DFT results

compound  space group  case  functional  result
tetragonal W2RhCo  I4/mmm  -  vdW-DF-cx  density of states within about 0.2 eV of the Fermi energy 0.522 states/eV per atom; mean carrier speed at the Fermi energy 6.301 10⁵ m/s
orthorhombic ordered TiRh2Si0.5Ge0.5  Cmmm  biaxially strained by +1.5% in the (001) plane  HISS  density of states within about 0.2 eV of the Fermi energy 0.095 states/eV per atom; strain-induced change in total energy 10.40 meV/atom; average in-plane stress (tensile positive) 8.039 GPa
triclinic CuC2NH2Br  P-1  +2.4% (010) biaxial strain, out-of-plane dimension fixed  rVV10  calculated minimum direct band gap 1.119 eV
Rh2PtIn  I4/mmm  -  GGA-PBEsol  formation energy -0.20 eV/atom